Computed values

1. low quartz (silicon(IV) oxide), Sn-on-Si substitution next to H at an interstitial site, charge +1, atom: O with 1 H at 1.00 Å, 1 Si at 1.71 Å and 1 Sn at 2.09 Å, 1.0 Å from the defect: DFT-r2SCAN ground-state Bader charge of O -1.45 e, change in O Bader charge relative to the perfect crystal 0.17 e